Crystal & System & Functional & Remark & E_vac − E_VBM [eV] \\
\hline
Mo2SSe3 & sheet, +1.6% biaxial strain in its plane & HSE06@PBE & doubtful & 5.79 \\
Al6Se5S & atomically thin sheet, in-plane strain: +0.5%, biaxial & LDA & - & 5.98 \\
GeS & atomically thin sheet & PBE+SOC & - & 4.46 \\
Sb2Se2Te & atomically thin sheet & HSE06 & doubtful & 5.86 \\
SnPS3 & atomically thin sheet & PBE & - & 5.80 \\
BiMnSbTe4 & atomically thin sheet, in-plane strain: +3.6%, biaxial & PBE & - & 4.81 \\
AlI3 & atomically thin sheet, in-plane strain: +1%, biaxial & r²SCAN & - & 6.55 \\
InS & atomically thin sheet, in-plane strain: -1%, biaxial & HSE06@PBE & - & 6.18 \\
AsSbSe2Te & atomically thin sheet & HSE03 & - & 5.47 \\
GeO & atomically thin sheet & PBEsol & - & 5.60 \\
WSSe & atomically thin sheet, in-plane strain: -0.8%, biaxial & PBE0@PBE & doubtful & 6.33 \\
Al2NCl & atomically thin sheet & PW91 & - & 5.37 \\
HfO2 & atomically thin sheet, in-plane strain: +2.4%, biaxial & WC & - & 7.88 \\
HfSeTe & sheet & PBEsol & doubtful & 5.31 \\
MoS2 & atomically thin sheet & PW91 & - & 5.83 \\
Bi2Sb2Se3TeS2 & sheet & HSE06@PBE & doubtful & 5.92 \\